{"compound": "InAl₂BN₄", "space_group": "P4̄2m", "system": "+3% biaxial strain in the (001) plane, other dimensions held", "method": "HSE", "theoretical band-gap energy [eV]": 2.88}
{"compound": "TeSe₂", "space_group": "Cmmm", "method": "HSE06+D3(BJ)", "theoretical band-gap energy [eV]": 0.00}
{"compound": "ordered In₀.₅Ga₀.₂₅Al₀.₂₅As₀.₇₅P₀.₂₅", "space_group": "Cm", "method": "DD-RSH-CAM", "theoretical band-gap energy [eV]": 1.31}
{"compound": "Pb₆HgSTe₆", "space_group": "R3m", "method": "LAK", "theoretical band-gap energy [eV]": 0.50}
{"compound": "AgGaAl₅", "space_group": "P4/mmm", "method": "HISS+SOC", "theoretical band-gap energy [eV]": 0.00}
{"compound": "magnesium gallate", "space_group": "R3m", "method": "SCAN+rVV10", "theoretical band-gap energy [eV]": 3.21}
{"compound": "Sc₃VO₄Br₄", "space_group": "Fmm2", "system": "at 6 GPa", "method": "rVV10", "theoretical band-gap energy [eV]": 0.48}
{"compound": "PdZnAs", "space_group": "F4̄3m", "method": "LAK", "theoretical band-gap energy [eV]": 0.00}